DFT results

Q: What does PBEsol, for the best-conducting or the mean polarisation give for monoclinic scandium sulfide Sc5S7 (C2/m) (wavelength: 633, thickness: 10) (remark: above a zero of ε1 at 0.95 eV that is too damped to count)?
A: The energy of the lowest plasmon for the best-conducting or the mean polarisation is 18.97 eV.

Task: estimate the r²SCAN, for the best-conducting or the mean polarisation result for Hg2Cd (I4/mmm).
Answer: energy of the lowest plasmon for the best-conducting or the mean polarisation 6.73 eV

Task: estimate the r²SCAN, for the best-conducting or the mean polarisation result for Ca2Pd3Ge (R-3m) (wavelength: 1240, thickness: 10) (remark: above a zero of ε1 at 0.75 eV that is too damped to count).
Answer: energy of the lowest plasmon for the best-conducting or the mean polarisation 10.63 eV

Task: estimate the r²SCAN, for the best-conducting or the mean polarisation result for hexagonal CaZnSn intermetallic (P6_3mc) (remark: above a zero of ε1 at 0.36 eV that is too damped to count).
Answer: energy of the lowest plasmon for the best-conducting or the mean polarisation 12.97 eV

Q: What does r²SCAN, for the best-conducting or the mean polarisation give for monoclinic BaPt2SnBi intermetallic (P2_1/m) (remark: above a zero of ε1 at 3.51 eV that is too damped to count)?
A: The energy of the lowest plasmon for the best-conducting or the mean polarisation is 11.56 eV.